Simulation summary

At the r2SCAN-D4//PBE0-D3(BJ) level, the gas-phase reaction SbCl3(PMe3) → SbCl3 + PMe3 (remark: not checked against measurements) shows a reaction enthalpy for bond cleavage at 298 K of 69.5 kJ/mol.
At the r2SCAN-D4//PBE0-D3(BJ) level, the gas-phase reaction WCl2(NH2)4 → WCl(NH2)4 + Cl shows a reaction enthalpy for bond cleavage at 298 K of 264.0 kJ/mol.
According to ωB97M-V//PBE0-D3(BJ), the gas-phase reaction TeF2 → TeF + F (remark: spin-orbit coupling is treated only roughly) has a reaction enthalpy for bond cleavage at 298 K of 356.1 kJ/mol, a G(products) − G(reactants) at 298 K and 1 bar of 320 kJ/mol, a G(products) − G(reactants) at 500 K and 1 bar of 296 kJ/mol and a G(products) − G(reactants) at 700 K and 1 bar of 271 kJ/mol.
According to r2SCAN-D4//PBE0-D3(BJ), the gas-phase reaction Ti(OMe)4(CO) → Ti(OMe)4 + CO (remark: not checked against measurements; a ligand is only loosely held) has a reaction enthalpy for bond cleavage at 298 K of 6.6 kJ/mol.
According to PBE0-D3(BJ), the gas-phase reaction BH2(OtBu) → BH(OtBu) + H (remark: not checked against measurements) has a reaction enthalpy for bond cleavage at 298 K of 412.4 kJ/mol and an entropy of reaction at 298 K and 1 bar of 120 J/(mol K).
At the PBE0-D3(BJ) level, the gas-phase reaction W(PF3)3 → W(PF3)2 + PF3 (remark: this method missed its lab check) shows a reaction enthalpy for bond cleavage at 298 K of 285.7 kJ/mol and an entropy of reaction at 298 K and 1 bar of 220 J/(mol K).
At the ωB97M(2)//PBE0-D3(BJ) level, the gas-phase reaction Ge(allyl)Cl3 → GeCl3 + allyl (remark: not checked against measurements) shows a reaction enthalpy for bond cleavage at 298 K of 272.8 kJ/mol.
At the CCSD(T)//PBE0-D3(BJ) level, the gas-phase reaction AlMe2(OSiH3) → AlMe(OSiH3) + Me (remark: not checked against measurements) shows a reaction enthalpy for bond cleavage at 298 K of 345.5 kJ/mol.
At the r2SCAN-D4//PBE0-D3(BJ) level, the gas-phase reaction Zn(NMe2)(OH) → Zn(NMe2) + OH (remark: not checked against measurements) shows a reaction enthalpy for bond cleavage at 298 K of 402.3 kJ/mol.
At the ωB97M(2)//PBE0-D3(BJ) level, the gas-phase reaction ScCp2(NiPr2) → ScCp2 + NiPr2 (remark: not checked against measurements) shows a reaction enthalpy for bond cleavage at 298 K of 313.5 kJ/mol.
According to ωB97M-V//PBE0-D3(BJ), the gas-phase reaction YCl3(thf) → YCl3 + THF (thf: tetrahydrofuran) (remark: not checked against measurements) has a reaction enthalpy for bond cleavage at 298 K of 151.7 kJ/mol, a G(products) − G(reactants) at 298 K and 1 bar of 109 kJ/mol, a G(products) − G(reactants) at 500 K and 1 bar of 77 kJ/mol and a G(products) − G(reactants) at 700 K and 1 bar of 46 kJ/mol.
According to PBE0-D3(BJ), the gas-phase reaction Ge(SiMe3)4 → Ge(SiMe3)3 + SiMe3 has a reaction enthalpy for bond cleavage at 298 K of 304.6 kJ/mol and an entropy of reaction at 298 K and 1 bar of 227 J/(mol K).
According to ωB97M-V//PBE0-D3(BJ), the gas-phase reaction SbH2(NiPr2) → SbH2 + NiPr2 (remark: not checked against measurements) has a reaction enthalpy for bond cleavage at 298 K of 193.5 kJ/mol, a G(products) − G(reactants) at 298 K and 1 bar of 141 kJ/mol, a G(products) − G(reactants) at 500 K and 1 bar of 105 kJ/mol and a G(products) − G(reactants) at 700 K and 1 bar of 69 kJ/mol.
According to CCSD(T)//PBE0-D3(BJ), the gas-phase reaction Sb(OH)2 → Sb(OH) + OH (remark: not checked against measurements) has a reaction enthalpy for bond cleavage at 298 K of 327.8 kJ/mol.
At the PBE0-D3(BJ) level, the gas-phase reaction Si(iPr)F3 → SiF3 + iPr shows a reaction enthalpy for bond cleavage at 298 K of 373.3 kJ/mol and an entropy of reaction at 298 K and 1 bar of 190 J/(mol K).
According to r2SCAN-D4//PBE0-D3(BJ), the gas-phase reaction Mn(SiH3)(CO)5 → Mn(CO)5 + SiH3 (remark: not checked against measurements) has a reaction enthalpy for bond cleavage at 298 K of 241.8 kJ/mol.
At the ωB97M-V//PBE0-D3(BJ) level, the gas-phase reaction Al(NMe2)2(OH) → Al(NMe2)2 + OH (remark: not checked against measurements) shows a reaction enthalpy for bond cleavage at 298 K of 548.4 kJ/mol, a G(products) − G(reactants) at 298 K and 1 bar of 503 kJ/mol, a G(products) − G(reactants) at 500 K and 1 bar of 473 kJ/mol and a G(products) − G(reactants) at 700 K and 1 bar of 442 kJ/mol.
At the r2SCAN-D4//PBE0-D3(BJ) level, the gas-phase reaction SnCl3(NHtBu) → SnCl3 + NHtBu (remark: not checked against measurements) shows a reaction enthalpy for bond cleavage at 298 K of 253.0 kJ/mol.
According to ωB97M(2)//PBE0-D3(BJ), the gas-phase reaction ScCp2(CF3) → ScCp2 + CF3 (remark: not checked against measurements) has a reaction enthalpy for bond cleavage at 298 K of 338.2 kJ/mol.
At the r2SCAN-D4//PBE0-D3(BJ) level, the gas-phase reaction CrCl2 → CrCl + Cl shows a reaction enthalpy for bond cleavage at 298 K of 372.3 kJ/mol.
At the ωB97M-V//PBE0-D3(BJ) level, the gas-phase reaction As(OH)2 → As(OH) + OH (remark: not checked against measurements) shows a reaction enthalpy for bond cleavage at 298 K of 346.4 kJ/mol, a G(products) − G(reactants) at 298 K and 1 bar of 308 kJ/mol, a G(products) − G(reactants) at 500 K and 1 bar of 281 kJ/mol and a G(products) − G(reactants) at 700 K and 1 bar of 255 kJ/mol.
According to r2SCAN-D4//PBE0-D3(BJ), the gas-phase reaction BMe2(NEtMe) → BMe2 + NEtMe (remark: not checked against measurements) has a reaction enthalpy for bond cleavage at 298 K of 473.8 kJ/mol.
At the ωB97M(2)//PBE0-D3(BJ) level, the gas-phase reaction Ti(NMe2) → Ti + NMe2 (remark: not checked against measurements; a ground state's spin is unsure) shows a reaction enthalpy for bond cleavage at 298 K of 273.6 kJ/mol.
According to ωB97M(2)//PBE0-D3(BJ), the gas-phase reaction HfPh4 → HfPh3 + Ph (remark: not checked against measurements) has a reaction enthalpy for bond cleavage at 298 K of 389.6 kJ/mol.